Crystal & Space group & Method & Hill shear modulus [GPa] & Hill-averaged Young's modulus [GPa] & Highest zone-center phonon frequency of the computed cell [1/cm] & ν$_H$ & Longitudinal sound speed in the polycrystalline material [km/s] & Polycrystalline transverse sound velocity [km/s] \\
\hline
YMnRh2 & Pmmm & PET-OMat-S (machine-learned potential) & 53.37 & 139.4 & 212.4 & 0.306 & 4.736 & 2.503 \\